Simulation summary

r2SCAN meta-GGA gives Co4Mn2Ni8PdPt in I-42m, No. 121 (remark: doubtful: it includes the strain energy of another functional's geometry) an enthalpy of formation of -0.06 eV per atom. HSE06 hybrid DFT gives Al8Mo2W in C2/m, No. 12 (remark: doubtful: it includes the strain energy of another functional's geometry) an enthalpy of formation of -0.34 eV per atom. r2SCAN+D3(BJ)-ATM predicts that In2Sb2Te5S in Cm has an enthalpy of formation of -0.30 eV per atom. mBEEF gives CoGe4Ir2PtSi4 in P2/m, No. 10 an enthalpy of formation of -0.34 eV per atom. SevenNet-0 (machine-learned potential) gives CsCrTe2 in R-3m an enthalpy of formation of -0.62 eV per atom. HSE06 hybrid DFT gives Ag5Cu4 in P31m, No. 157 an enthalpy of formation of 0.08 eV per atom. DFT (PBEsol) predicts that BaInRh2 in R-3m, No. 166 has an enthalpy of formation of -0.28 eV per atom. rVV10 predicts that a sheet of TiMo2S3Se3 in Cm (1 layer) has an enthalpy of formation of -0.77 eV per atom. SevenNet-l3i5 (machine-learned potential) gives Al4Co2Ni in R3m, No. 160 an enthalpy of formation of -0.31 eV per atom. PET-OMat-S (machine-learned potential) gives Ga8Ir2NiPtSr4 in Cm, No. 8 an enthalpy of formation of -0.57 eV per atom. HSE06 hybrid DFT gives BaLaNO in R3m, No. 160 an enthalpy of formation of -1.92 eV per atom. SCAN predicts that O4S3Y4 in Amm2, No. 38 (remark: doubtful: it includes the strain energy of another functional's geometry) has an enthalpy of formation of -3.25 eV per atom.